{"compound": "H diffusion along the coincidence interface of Cu(111) with C-terminated 3C-SiC(-1-1-1)", "system": "matched at 13:9 surface cells, rotated by 13.9°, SiC strained by -1.4% and -1.4%", "method": "r²SCAN", "remark": "this method missed its lab check; an idealized interface", "energy of substitutional H relative to the lowest-energy H configuration there [eV]": 0.00, "energy of the H interstitial relative to the lowest-energy H configuration there [eV]": 0.30}